First-principles data

ZnNi6Ta in P-6m2, No. 187
functional: LDA
calculated band gap: 0.00 eV